{"compound": "BaTiO3 perovskite (2 Y_Ba + 1 Ba vacancy per 8 f.u.)", "system": "most favorable arrangement found, cell and ions relaxed, space group P4mm, referred to pseudo-cubic axes a ≤ b ≤ c", "method": "r2SCAN+rVV10", "remark": "not checked against measurements; functionals give different forms of the perovskite cell; includes local shifts around the defects", "polar displacement parallel to a averaged over titanium sites [Å]": 0.000, "site-averaged Ti polar displacement δb [Å]": 0.000, "mean polar displacement Δ_Ti along c [Å]": 0.306}
{"compound": "perovskite-phase SrTiO3 with 1 yttrium and 1 niobium co-substituted for titanium in every 8 formula units", "system": "most favorable arrangement found, cell and ions relaxed, space group P1, referred to pseudo-cubic axes a ≤ b ≤ c", "method": "DFT-PBEsol", "remark": "not checked against measurements; omits the quantum motion that keeps real SrTiO3 non-polar; includes local shifts around the defects", "polar displacement parallel to a averaged over titanium sites [Å]": 0.090, "site-averaged Ti polar displacement δb [Å]": 0.097, "mean polar displacement Δ_Ti along c [Å]": 0.130}
{"compound": "rutile TiO2 with 2 Al_Ti and 1 V_O per 16-f.u. cell", "system": "most stable configuration found, (110)-oriented film coherently strained on IrO2, Cm symmetry, ideal rutile axes with a ≤ b", "method": "r2SCAN+rVV10", "remark": "not checked against measurements; the rutile cell can't hold a distortion that may lower it; for one orientation of the dopants; undoped rutile TiO2 comes out much too soft; includes local shifts around the defects", "polar displacement parallel to a averaged over titanium sites [Å]": 0.045, "site-averaged Ti polar displacement δb [Å]": 0.045, "mean polar displacement Δ_Ti along c [Å]": 0.144}
{"compound": "rutile TiO2", "system": "(100) film clamped to the lattice of RuO2, space group Pnn2, the ideal rutile cell's axes", "method": "DFT-PBEsol", "remark": "not checked against measurements; undoped rutile TiO2 comes out much too soft", "polar displacement parallel to a averaged over titanium sites [Å]": 0.000, "site-averaged Ti polar displacement δb [Å]": 0.000, "mean polar displacement Δ_Ti along c [Å]": 0.183}